NbIr3 (P63/mmc) was studied in r2SCAN, where its mean density of states in a window of roughly ±0.2 eV centred on E_F equals 0.355 states/eV per atom, its modulus of rigidity (Hill average) equals 200.7 GPa, its Hill Young's modulus E_H equals 502.7 GPa, its stiffness matrix element C11 equals 622.7 GPa, its stiffness matrix element C12 equals 200.3 GPa and its stiffness matrix element C13 equals 180.1 GPa.

PtRu9 (P-6m2) was studied in r2SCAN, where its mean density of states in a window of roughly ±0.2 eV centred on E_F equals 0.850 states/eV per atom.

Within r2SCAN, BaH6Mo (R-3m) (remark: doubtful: it relaxed to a cell whose proportions differ from the given one's by over 8%) is found to have a mean density of states in a window of roughly ±0.2 eV centred on E_F of 0.170 states/eV per atom, an electron spin polarization in an energy window around E_F of 8.54 % and a maximum local spin moment of 2.207 Bohr magnetons.

Within PBEsol, CrNi6Sn (P4/mmm) (+2% [001] uniaxial strain) is found to have a mean density of states in a window of roughly ±0.2 eV centred on E_F of 0.911 states/eV per atom, an electron spin polarization in an energy window around E_F of 61.26 %, a maximum local spin moment of 1.698 Bohr magnetons, an E_MCA (positive: easy axis, negative: easy plane) of 0.011 meV/atom, a K_u of 0.155 MJ/m³ and an orbital contribution to the magnetic moment of the most magnetic element of 0.005 Bohr magnetons.